α-GaN, Ca_{Ga}–F_{i} complex, charge -1, spin 1/2, about C1 symmetry, nucleus: Ga with 4 N at 1.93 to 1.97 Å, 1.97 Å from the atom with the most spin
functional: PBEsol on HSE06 geometries
remark: the isotropic part lacks core polarization
⁶⁹Ga isotropic hyperfine coupling: -61.4 MHz
axial hyperfine coupling constant b of ⁶⁹Ga (with A∥ = a + 2b): -1.78 MHz